Calculated properties

Compound & Symmetry & Case & Functional & Result & measured \\
\hline
cubic Hg2Ru2O7 & Fd-3m & - & r2SCAN & density 8.89 g/cm³; energy above competing phases -59 meV/atom; cohesive energy 3.90 eV/atom & - \\
trigonal Na3SeS2 & P321 & - & HSE06 & calculated band gap 1.39 eV & - \\
GaTi4Se4S4 & F-43m & - & r2SCAN & net moment 0.00 μB/atom & - \\
hexagonal In3B7N10 & P-6 & - & r2SCAN & net moment 0.00 μB/atom & - \\
rhombohedral PbMg3Mo6O16 & R-3m & - & r2SCAN & energy of formation -2.25 eV/atom & - \\
monoclinic Mg5InSb4 & P2/m & - & r2SCAN & volume 27.0 Å³/atom & - \\
tetragonal YFe11Ge & P4/nmm & - & r2SCAN & volume 13.5 Å³/atom & - \\
Sc2Se3 & Fddd & - & r2SCAN+rVV10 & density 4.55 g/cm³; energy above competing phases -99 meV/atom; cohesive energy 5.28 eV/atom & density = 4.55 g/cm³ (Sc2S3 type, orthorhombic, 298 K), cohesive energy = 4.91 eV per atom (heats of formation) \\
ScW3N6 & P63/mcm & - & r2SCAN & energy of formation -0.69 eV/atom & - \\
Bi3AsTe3 & P21/m & - & r2SCAN+rVV10 & volume 33.4 Å³/atom & - \\
rhombohedral CsScHf3N5 & R3m & - & r2SCAN+rVV10 & net moment 0.00 μB/atom & - \\
BaHfTe2 & P63/mmc & (10-12) surface & r2SCAN+rVV10 & surface energy 0.39 J/m2 & - \\